Simulation summary

Formula	Space group	Method	Formation energy [eV/atom]
SnLaH	Cmcm, orthorhombic	DFT-r2SCAN	-0.8
In4GeBi4	I4/m, tetragonal	r²SCAN+rVV10	0.1